{"compound": "TiGeSi", "space_group": "C2/c", "system": "(100) surface, 6.4 Å film", "method": "DFT (PBEsol)", "surface energy [J/m^2]": 1.8}
{"compound": "(110)-oriented tetragonal silver indium disulfide surface", "system": "4.1 Å thick film", "method": "DFT (PBEsol)", "surface energy [J/m^2]": 0.4}